Computed values

At the r2SCAN level, rhombohedral Ti<sub>4</sub>Mn<sub>4</sub>Al (#148) shows a modulus of rigidity of 52 GPa and an E-modulus of 119 GPa.
At the r2SCAN level, the (101) tetragonal Mn<sub>2</sub>Fe<sub>5</sub>GaN<sub>8</sub> surface (#119) shows a specific surface energy of 1.35 J/m^2.